First-principles data

Calculations on a (101) slab of Pd4Bi3 in I4/mmm (3.5 Å film) with MACE-MPA-0 (machine-learned potential) yield a surface energy σ of 0.70 J/m^2.